* V6PN2 [P312]: MS2 (remark: doubtful: the average over energy may be far from the value at the Fermi level itself, and can even change the other way) density of states within about 0.4 eV of the Fermi level 0.642 states/eV per atom
* B13N2 [R-3m]: WC density of states within about 0.4 eV of the Fermi level 0.181 states/eV per atom